DFT results

Within PET-OMAD-S (machine-learned potential), Au2Ag6Bi (Immm) is found to have a minimum optical phonon frequency ω_min at the Γ point (imaginary modes negative) of 44.96 cm^-1.
Within optB88-vdW, TaW4Ru4 (I4/mmm) is found to have a D(E) averaged from about 0.2 eV below to about 0.2 eV above EF of 1.002 states/eV per atom.
Within r2SCAN, Hf2ZrTiN4 (C2/m) is found to have a cell length a of 10.49 Å, a b-axis lattice constant of 3.170 Å, a cell parameter along the c axis of 5.491 Å, a theoretical density of 10.20 g/cm³, an average nearest-neighbor distance ⟨dNN⟩ of 2.204 Å and a cell angle beta (conventional cell) of 99.96 °.
Within r2SCAN, SrVS3 (Pm-3m) (keeping the SrSiS3 lattice) is found to have a total magnetic moment per atom of 0.20 μ_B/atom.
Within r2SCAN, Cr3NiP4 (Cc) (remark: doubtful: it includes the strain energy of another functional's geometry) is found to have an enthalpy of formation of -0.44 eV atom⁻¹.
Within r2SCAN, Hf2PdNiSi4 (Pm) is found to have a calculated band gap of 0.00 eV.
Ag3VTe4 (P-43m) was studied in HSE06, where its calculated band gap equals 1.36 eV.
Within OFR2, carbon dioxide phase III is found to have a calculated direct gap Eg,dir of 6.913 eV.
SrAu2Al2 (P4/nmm) was studied in PBEsol, where its enthalpy of formation equals -0.66 eV atom⁻¹.
wurtzite CdSe (P63mc) was studied in LDA, where its orientationally averaged effective hole mass (harmonic average) equals 0.147 m_e. In the lab, it shows a hole mass of 0.6 m_e (density-of-states).
Within LDA, SrAu2Ga2 (P4/nmm) (pressure: 2 GPa) is found to have a D(E) averaged from about 0.2 eV below to about 0.2 eV above EF of 0.425 states/eV per atom.
Within rVV10, carbon ditelluride (Pbcn) ((001) biaxial strain, ε = -0.8%) is found to have an average volume per atom of 33.4 Å^3/atom.
Within MVS, Pd3Fe7 (C2/m) (FM state) is found to have a total magnetic moment per atom of 2.19 μ_B/atom.
Rh7Ag (Fm-3m) was studied in GFN1-xTB (tight binding), where its minimum optical phonon frequency ω_min at the Γ point (imaginary modes negative) equals 106.3 cm^-1.
Within PET-OMAD-S (machine-learned potential), Ca4NiS6 (R-3c) is found to have an average volume per atom of 20.1 Å^3/atom.
Within r2SCAN+D3(BJ), indium monobismuthide (P-6m2) (+1% uniaxial strain parallel to [0001]) is found to have a Fermi velocity averaged over the Fermi surface of 10.15 10⁵ m/s.
Within r2SCAN, Cd3Zn8 (C2/m) (remark: doubtful: it relaxed to a cell whose proportions differ from the given one's by over 8%) is found to have a minimum optical phonon frequency ω_min at the Γ point (imaginary modes negative) of 28.88 cm^-1.
HfPtSe2Te2 (C2/m) was studied in rev-vdW-DF2, where its theoretical density equals 8.530 g/cm³, its average nearest-neighbor distance ⟨dNN⟩ equals 2.653 Å, its cell length a equals 13.52 Å, its b-axis lattice constant equals 3.876 Å, its cell parameter along the c axis equals 6.425 Å and its cell angle beta (conventional cell) equals 114.5 °.
Pb2SnZnSe4 (Pm) was studied in r2SCANh, where its calculated band gap equals 1.79 eV.
ZrCo5 (F-43m) (-2.4% uniaxial strain parallel to [111]) was studied in LDA, where its strain energy Es equals 5.543 meV per atom and its applied uniaxial stress (σ > 0 for tension) equals -6.498 GPa.
In4Al2P5As (P3m1) (+1.6% biaxial strain in the (0001) plane, other dimensions held) was studied in r2SCAN, where its orientationally averaged effective hole mass (harmonic average) equals 0.251 m_e, its strain energy Es equals 6.547 meV per atom and its avg. in-plane stress (+ = tension) equals 2.630 GPa.
Within PBEsol, Ti2N2S (P-3m1) is found to have a stiffness matrix element C33 of 292.0 GPa, a stiffness matrix element C44 of 106.4 GPa, a Poisson's ratio (Hill) of 0.297, a longitudinal acoustic velocity (polycrystalline average) of 8.239 km s⁻¹, a vt (polycrystal) of 4.431 km s⁻¹ and an elastic-constant Debye temperature TD of 646.2 K.
Within r2SCAN, PtCu6Al7 (P2/m) is found to have a theoretical density of 6.888 g/cm³, an average nearest-neighbor distance ⟨dNN⟩ of 2.564 Å, a cell length a of 6.465 Å, a b-axis lattice constant of 3.209 Å, a cell parameter along the c axis of 8.958 Å and a cell angle beta (conventional cell) of 96.97 °.
CsCl-type VRu was studied in PBEsol+DMFT, where its maximum dynamically screened moment of a d shell in the paramagnetic state equals 0.454 μB, its highest instantaneous on-site magnetic moment of the d electrons equals 1.889 μB and its quasiparticle mass enhancement equals 1.383.
Within MACE-MPA-0 (machine-learned potential), scandium trifluoride (Pm-3m) (-2% uniaxial strain parallel to [110]) is found to have a strain energy Es of 1.441 meV per atom and an applied uniaxial stress (σ > 0 for tension) of -1.349 GPa.
Sn5Ge6C (P3m1) was studied in LDA, where its D(E) averaged from about 0.4 eV below to about 0.4 eV above EF equals 0.186 states/eV per atom.
Na3ClI2 (Imm2) was studied in MACE-MPA-0 (machine-learned potential) (remark: doubtful: it relaxed to a cell whose proportions differ from the given one's by over 8%), where its average volume per atom equals 39.4 Å^3/atom.
Cu2Al9 (P21/c) (+2.25% shear strain between [010] and [100]) was studied in AM05, where its D(E) averaged from about 0.4 eV below to about 0.4 eV above EF equals 0.341 states/eV per atom.
Cu2HgSnS4 (I-42m) (-1.5% uniaxial strain along [100]) was studied in r2SCAN, where its strain energy Es equals 0.656 meV per atom and its applied uniaxial stress (σ > 0 for tension) equals -0.607 GPa.
La2PdAgO6 (R-3) was studied in SevenNet-l3i5 (machine-learned potential), where its minimum optical phonon frequency ω_min at the Γ point (imaginary modes negative) equals 100.9 cm^-1.
Cu4Al2InBS8 (C2) ((001) biaxial strain, ε = +1%) was studied in r2SCAN, where its orientationally averaged effective hole mass (harmonic average) equals 0.931 m_e, its strain energy Es equals 1.684 meV per atom and its avg. in-plane stress (+ = tension) equals 1.602 GPa.
ScHf3Co8 (R3m) was studied in PBEsol, where its D(E) averaged from about 0.4 eV below to about 0.4 eV above EF equals 1.287 states/eV per atom.